pristine Cu(111), reaction Hhfac → hfac* + H* (by O-H scission; Hhfac = hexafluoroacetylacetone (enol)), surface cell area 0.88 nm², p = 10 Pa / transition-state theory on r2SCAN+rVV10 (remark: this method missed its lab check on sticking probabilities; assumes that the H is carried off) / log10 of the net rate per site in s⁻¹, ignoring competing reactions (150 °C): 1.1 / log10 of the net rate per site in s⁻¹, ignoring competing reactions (250 °C): 0.8 / log10 of the net rate per site in s⁻¹, ignoring competing reactions (350 °C): 0.7 / log10 of the net rate per site in s⁻¹, ignoring competing reactions (450 °C): 0.6